Computed values

Formula, Space group, System, lab value, Functional, Remark, Result
CN2NbZr2, "P3m1, No. 156", -, -, DFT (PBE), -, enthalpy of formation -1.3 eV atom⁻¹
BaO6SrTi2, "P4/mmm, No. 123", in the unit cell of SrBaHf2O6, "Ba0.5Sr0.5TiO3 (alloy, Pm-3m): optical gap 3.05 eV (film, spin-coated at 5500 rpm on Si, annealed at 850 C, Tauc plot from reflectance)", DFT (PBEsol), -, calculated bandgap 1.5 eV
wurtzite GaN, P63mc, on the lattice of AlN, unstrained GaN (P63mc): band gap 3.5 eV (bulk), hybrid DFT (HSE06), -, calculated direct band gap 3.881 eV
ScInN2, R-3m, -, -, DFT (PBE), -, calculated direct band gap 2.593 eV
Ca3N4SrZn2, "Amm2, No. 38", -, -, DFT (PBEsol), -, electron band mass 1.27 m0
BrN2ScV2, "P-6m2, No. 187", -, -, SCAN, -, volume per atom 13 Å3/atom
HfMo2Nb2N5, I4mm, -, -, WC, doubtful: it includes the strain energy of another functional's geometry, enthalpy of formation -1.0 eV atom⁻¹
CrN2Ru, "P3m1, No. 156", in the unit cell of RuWN2, -, DFT (LDA), -, magnetic moment 0.2 μB/atom